DFT results

Ni(001) on Mg-ended KMgF3(001) (cubic perovskite structure) | r²SCAN+rVV10 | interface distance d_int: 2.31 angstrom
Ga(010) on CaMoO4(001) (scheelite structure) | r²SCAN+rVV10 | interface distance d_int: 1.91 angstrom
interface between indium(101) and yttrium orthoaluminate (001) | r²SCAN+rVV10 | interface distance d_int: 2.31 angstrom
interface between cobalt(0001) and α-cristobalite-type silica(101) | r²SCAN+rVV10 | interface distance d_int: 2.36 angstrom
interface between gold(001) and TiO2-terminated strontium titanate (001) | r²SCAN+rVV10 | interface distance d_int: 2.47 angstrom
interface between vanadium(110) and β-gallia-type alumina(100) | r²SCAN+rVV10 | interface distance d_int: 2.27 angstrom
Pb(111) on SnO2(101) (rutile structure) | r²SCAN+rVV10 | interface distance d_int: 2.00 angstrom
interface between molybdenum(110) and iridium oxide (100) | r²SCAN+rVV10 | interface distance d_int: 1.38 angstrom
Ti(0001) on Li2SiO3(100) (lithium metasilicate structure) | r²SCAN+rVV10 | interface distance d_int: 2.18 angstrom
interface between titanium(0001) and lanthanum oxychloride (001) | r²SCAN+rVV10 | interface distance d_int: 2.01 angstrom
Cu(111) on AlN(11−20) (wurtzite structure) | r²SCAN+rVV10 | interface distance d_int: 2.03 angstrom
interface between titanium(0001) and zirconium carbide (001) | r²SCAN+rVV10 | interface distance d_int: 1.63 angstrom
interface between gallium(010) and zinc blende-type boron nitride (110) | r²SCAN+rVV10 | interface distance d_int: 1.81 angstrom
TiN(001) on HfSiO4(101) (zircon structure) | r²SCAN+rVV10 | interface distance d_int: 2.09 angstrom
interface between gold(111) and β-silicon nitride-type silicon nitride (0001) | r²SCAN+rVV10 | interface distance d_int: 2.09 angstrom
interface between CuAu(101) and cuprous oxide (111) | r²SCAN+rVV10 | interface distance d_int: 1.91 angstrom
Rh(111) on Sn-ended SrSnO3(010) (orthorhombic perovskite structure) | r²SCAN+rVV10 | interface distance d_int: 1.83 angstrom
interface between iridium(111) and corundum-type gallium oxide (11−20) | r²SCAN+rVV10 | interface distance d_int: 2.02 angstrom
interface between platinum(111) and polar orthorhombic hafnia-type hafnium oxide (210) | r²SCAN+rVV10 | interface distance d_int: 2.00 angstrom
interface between lead(111) and 4H-type silicon carbide (10−10) | r²SCAN+rVV10 | interface distance d_int: 2.02 angstrom
interface between cadmium(0001) and Ti-terminated lead titanate (100) | r²SCAN+rVV10 | interface distance d_int: 2.68 angstrom
interface between nickel(001) and La-terminated lanthanum oxyorthosilicate (010) | r²SCAN+rVV10 | interface distance d_int: 1.69 angstrom
interface between nickel monoaluminide (110) and ZrO2-terminated barium zirconate (001) | r²SCAN+rVV10 | interface distance d_int: 2.20 angstrom
interface between iridium(001) and lanthanum oxyorthosilicate (100) | r²SCAN+rVV10 | interface distance d_int: 2.32 angstrom
interface between rhodium(111) and zinc blende-type boron nitride (110) | r²SCAN+rVV10 | interface distance d_int: 1.98 angstrom
interface between iridium(001) and potassium bromide (001) | r²SCAN+rVV10 | interface distance d_int: 2.61 angstrom
interface between ruthenium(0001) and aluminum fluoride (11−20) | r²SCAN+rVV10 | interface distance d_int: 2.16 angstrom
interface between cobalt(0001) and tin dioxide (100) | r²SCAN+rVV10 (remark: the interface didn't stay intact) | interface distance d_int: 1.31 angstrom
interface between niobium(110) and corundum-type alumina(0001) | r²SCAN+rVV10 | interface distance d_int: 2.06 angstrom
interface between ruthenium aluminide (110) and magnesium oxide (110) | r²SCAN+rVV10 | interface distance d_int: 2.21 angstrom
interface between titanium aluminide (101) and Sr-terminated strontium molybdate(IV) (001) | r²SCAN+rVV10 | interface distance d_int: 2.37 angstrom
interface between ruthenium aluminide (110) and barium fluoride (110) | r²SCAN+rVV10 | interface distance d_int: 2.41 angstrom